First-principles data

With LAK, we obtain for ordered Cd0.25Zn0.75S0.75Se0.25 (Amm2) a directionally averaged hole effective mass (harmonic mean) of 0.464 m_0.
Calculations on sodium hexafluorohafnate (Na2HfF6) (P-31m) with r²SCAN (remark: doubtful) yield a directionally averaged hole effective mass (harmonic mean) of 8.990 m_0.
Calculations on krypton (Kr) (P63/mmc) (at 1.5 GPa) with LDA yield a directionally averaged hole effective mass (harmonic mean) of 1.215 m_0.
With r2SCAN+D3(BJ), we obtain for C2Cl16Si6 (P-1) (remark: doubtful) a directionally averaged hole effective mass (harmonic mean) of 6.087 m_0.
With BEEF-vdW, we obtain for Hf4S3Se7Sn (P3m1) (remark: doubtful: the gap is so narrow that the bands may be inverted) a directionally averaged hole effective mass (harmonic mean) of 0.273 m_0.
With r²SCAN, we obtain for Pb4MgS2Se3 (R-3m) a directionally averaged hole effective mass (harmonic mean) of 0.169 m_0.
Calculations on ordered MgSn0.5Si0.5N2 (I-42m) with optB88-vdW yield a directionally averaged hole effective mass (harmonic mean) of 1.413 m_0.
Calculations on CsRbCa2Sb2 (P4mm) (on the lattice of CsRbCa2Bi2) with PBEsol (remark: doubtful) yield a directionally averaged hole effective mass (harmonic mean) of 2.615 m_0.
Calculations on rosiaite (lead metaantimonate) with r²SCAN yield a directionally averaged hole effective mass (harmonic mean) of 0.679 m_0.
Calculations on keatite (silicon dioxide) with PBEsol (remark: doubtful) yield a directionally averaged hole effective mass (harmonic mean) of 3.191 m_0.
With rVV10, we obtain for C4H8N10O8 (P-1) (at 1.5 GPa) (remark: doubtful) a directionally averaged hole effective mass (harmonic mean) of 3.659 m_0.
Calculations on Cl2HK (R-3m) with LDA (remark: doubtful) yield a directionally averaged hole effective mass (harmonic mean) of 1.809 m_0.